{"compound": "cubic Cs2MnZnF6", "space_group": "#225", "system": "substitutional In impurity at the Zn site, 1 in 4", "method": "r2SCAN meta-GGA", "lattice constant a [Å]": 8.642, "mean distance from the doped site to its 6 nearest neighbours [Å]": 2.306, "change in volume per atom [%]": 3.795}
{"compound": "cubic IrCu7", "space_group": "#225", "method": "r2SCAN meta-GGA", "lattice constant a [Å]": 7.248}
{"compound": "orthorhombic La2IrAu3Ga4", "space_group": "#21", "system": "substitutional Ag impurity at the Au site (5-fold site), 1 in 9", "method": "GGA-PBEsol", "lattice constant a [Å]": 6.137, "lattice constant b [Å]": 6.135, "lattice constant c [Å]": 10.52, "mean distance from the doped site to its 5 nearest neighbours [Å]": 2.576, "change in volume per atom [%]": 0.079}
{"compound": "tetragonal dizirconium silicide", "space_group": "#140", "system": "substitutional Ti impurity at the Zr site, 1 in 16", "method": "r2SCAN meta-GGA", "lattice constant a [Å]": 6.602, "lattice constant c [Å]": 5.277, "mean distance from the doped site to its 15 nearest neighbours [Å]": 3.182, "change in volume per atom [%]": -1.191}